Q: What does r²SCAN+rVV10 give for tetragonal O8 Rb3 Ta1 (space group I-42m)?
A: The net magnetic moment μ is 0.00 Bohr magnetons per atom.

Task: estimate the DFT-r2SCAN result for the (021) face of triclinic As12 Be8 P4 Sn7 Ti1 (space group P1).
Answer: E_surf 0.92 J m⁻²

Q: What does r²SCAN+rVV10 give for the (110) face of monoclinic Ag2 Hg1 Pb1 S2 Se2 (space group C2)?
A: The E_surf is 0.38 J m⁻².

Q: What does r²SCAN+rVV10 give for rhombohedral As1 O3 Sc1 (space group R3m)?
A: The G-modulus is 33 GPa and the Young's modulus is 90 GPa.

Q: What does DFT-r2SCAN give for orthorhombic Er1 Ni1 Si3 (space group Cmmm)?
A: The average energy of a set of vacancies is 2.10 eV.

Q: What does DFT-r2SCAN give for orthorhombic Ge1 Mn2 Ni2 Si1 (space group Pmc2₁)?
A: The mean atomic volume is 12.6 Å^3/atom.

Q: What does DFT-r2SCAN give for monoclinic Ga1 Pd2 Sb1 (space group P2₁/c)?
A: The calculated density is 9.38 g/cm^3, the E_compound − E_competing phases is 33 meV/atom, the cohesive energy per atom is 3.91 eV per atom and the D(EF) is 0.29 per eV per atom.

Q: What does DFT-PBEsol give for the (211) surface of Cu5Zn8 (space group I-43m)?
A: The E_surf is 1.57 J m⁻².